According to r2SCAN, Bi2Te2O7 in C2/m has a formation energy of -1.2 eV per atom.
According to MS-PBEl, lead telluride (PbTe3) in P4/mmm has a formation energy of -0.1 eV per atom.
At the SevenNet-0 (machine-learned potential) level, AlGaZnSO3 in P1 shows a formation energy of -1.8 eV per atom.
At the PET-OMat-S+D3(BJ) (machine-learned potential) level, Zn2MgSSe2 in Cmc21 shows a formation energy of -0.9 eV per atom.
According to r2SCAN, the Mg-Sc-Ag compound Mg2ScAg in P4mm has a formation energy of -0.1 eV per atom.
At the optB88-vdW level, ordered Ge0.6Sn0.4Se0.2Te0.8 in I4mm (remark: doubtful: it includes the strain energy of another functional's geometry) shows a formation energy of -0.2 eV per atom.
At the rev-vdW-DF2 level, wurtzite-derived Mg2SbN3 shows a formation energy of -0.4 eV per atom.
At the RPA@r2SCAN level, tungsten germanide (WGe2) in I4/mmm shows a formation energy of 0.1 eV per atom.
At the MACE-MPA-0 (machine-learned potential) level, ordered In0.5Ga0.5S in P21/m shows a formation energy of -0.5 eV per atom.
According to r2SCAN, CdZn3STe3 in Amm2 has a formation energy of -0.6 eV per atom.
According to HSE06, CaTeF6 in Fm-3m has a formation energy of -2.8 eV per atom.
According to HSE06, InGa3P3Bi in R3m (remark: doubtful: it includes the strain energy of another functional's geometry) has a formation energy of -0.2 eV per atom.
At the r2SCAN level, the Mg-Ti-Ga compound MgTiGa6 in P4/mmm shows a formation energy of -0.2 eV per atom.
According to HSE06, LaY2Ga in Pmm2 (remark: doubtful: it includes the strain energy of another functional's geometry) has a formation energy of -0.2 eV per atom.
At the r2SCAN level, sodium calcium indium chloride (NaCa2InCl6) in R3 shows a formation energy of -2.2 eV per atom.
According to LDA, RbLi2BiCl6 in R-3 (remark: doubtful: it includes the strain energy of another functional's geometry) has a formation energy of -1.7 eV per atom.